Simulation summary

Crystal, Space group, System, Theory, Result
CaBe4SiP2, R-3m, -, HSE06, calculated least direct gap 0.92 eV
MnCo2As, "I-4m2, no. 119", -, r2SCAN, largest atomic moment 3.61 μB; magnetisation 1.67 T; size of the spin polarisation at Fermi level 66 %; lead of parallel spins over the best other order 40 meV per magnetic atom
TaV4B4, I4/mmm, -, r2SCAN, volume 10 Å³/atom
ScCrTaO7, "Fdd2, no. 43", -, r2SCAN+rVV10, density 4.91 g/cm³; energy above competing phases 60 meV/atom; cohesive energy 6.36 eV/atom
Cs2HgO2, "I4/mmm, no. 139", -, r2SCAN, bulk modulus 25 GPa
CoAl2Se4, "P21/m, no. 11", -, r2SCAN+rVV10, formation energy -0.8 eV/atom
LuRhO3 perovskite, -, no spin, r2SCAN, volume 11 Å³/atom
Ba2Fe3PdGe4, P42/mcm, -, r2SCAN, formation energy -0.3 eV/atom
MnWSiS6, "P21/c, no. 14", -, r2SCAN+rVV10, volume 21 Å³/atom
FeSc2TaS6, "P31m, no. 157", -, r2SCAN+rVV10, calculated band gap 0.0 eV
Li10MnO6, Pc, -, r2SCAN+U, volume 9 Å³/atom
Ni2TiSiO6, "R3, no. 146", -, r2SCAN+U, calculated band gap 3.5 eV
ZnBeWMoN4, R3m, -, r2SCAN, bulk modulus 279 GPa
InNb3O6, "Cmcm, no. 63", -, r2SCAN, calculated band gap 0.0 eV
Cu3O4, "P21/c, no. 14", -, r2SCAN+U, formation energy -0.6 eV/atom
SrMo2O4, "P4/mmm, no. 123", -, r2SCAN+rVV10, density 6.66 g/cm³; energy above competing phases 62 meV/atom; cohesive energy 5.99 eV/atom; states at Fermi level 0.34 per eV per atom
Fe2O(AsO4), "C2/m, no. 12", -, r2SCAN+U, density 4.58 g/cm³; energy above competing phases 35 meV/atom
Ge2TaO6, C2, -, r2SCAN, volume 13 Å³/atom
ZrSnGeO6, "P42nm, no. 102", -, r2SCAN+U+rVV10, density 6.17 g/cm³
LaYCrO6, Pc, -, r2SCAN, density 4.97 g/cm³; energy above competing phases 19 meV/atom; cohesive energy 6.18 eV/atom
ScMn4C3, "P4/mmm, no. 123", "double counting: fixed, bands: pbesol, kelvin: 600", PBEsol+DMFT at 600 K with a fixed double counting, "magnetic ions' share of the states at the poorer edge of the gap by DMFT, taken as 0 if there is no gap or a wide band sets it 0.00 %"
Mg3SbP, "R3c, no. 161", -, r2SCAN, density 3.20 g/cm³; energy above competing phases 63 meV/atom; cohesive energy 2.82 eV/atom
LiBe3BO5, "Pmn21, no. 31", -, r2SCAN, shear modulus 145 GPa; Young's modulus 352 GPa
AuAl, P21/m, -, PBEsol, volume 17 Å³/atom
CoTiMoS6, "R-3m, no. 166", -, r2SCAN+rVV10, net magnetic moment 0.0 μB/atom
NaAlTe2, "P3121, no. 152", (11-21) surface plane, r2SCAN, surface energy 0.3 J/m2
Nb5Co3, "Im-3m, no. 229", -, r2SCAN, net magnetic moment 0.6 μB/atom
FeBSe3, "P-1, no. 2", -, r2SCAN+rVV10, density 4.07 g/cm³; energy above competing phases 72 meV/atom; cohesive energy 4.09 eV/atom
Al2WO6, "Pbcn, no. 60", -, r2SCAN+U, shear modulus 60 GPa; Young's modulus 162 GPa
WMoO4, "Cmmm, no. 65", -, r2SCAN+U, formation energy -2.1 eV/atom
Ir3B, R-3c, -, r2SCAN, net magnetic moment 0.0 μB/atom
Y4Ge, P21/c, -, r2SCAN, density 4.77 g/cm³; energy above competing phases 50 meV/atom; cohesive energy 4.52 eV/atom; states at Fermi level 0.55 per eV per atom